Within r2SCAN, the Fe-Pd-Pt-Ni compound Fe2Pd3Pt2Ni in #38 (in the unit cell of Fe2Co3Pt2Ni) is found to have a near-Fermi-level density of states (DOS, window half-width ≈ 0.2 eV) of 0.619 states/eV per atom, a spin polarization ratio near the Fermi energy of -31.62 % and a largest atomic spin magnetic moment of 3.114 Bohr magnetons.
Within PBEsol, Ga2AsSb in R3m (+1% biaxial strain in the (10-10) plane) is found to have a near-Fermi-level density of states (DOS, window half-width ≈ 0.2 eV) of 0.033 states/eV per atom, a ΔE vs. the undeformed cell of 1.693 meV atom⁻¹ and a mean in-plane stress σ_∥ (positive = tensile) of 1.153 GPa.
the Ti-Ir-Pd compound Ti6IrPd in #200 was studied in PBEsol, where its near-Fermi-level density of states (DOS, window half-width ≈ 0.2 eV) equals 1.385 states/eV per atom.
kotulskite (PdTe) ([1-100], [0001] shear strain component = +1.12%) was studied in PBEsol, where its near-Fermi-level density of states (DOS, window half-width ≈ 0.2 eV) equals 0.494 states/eV per atom, its average Fermi velocity equals 6.045 10⁵ m/s, its ΔE vs. the undeformed cell equals 0.171 meV atom⁻¹ and its shear stress σ_s equals 0.236 GPa.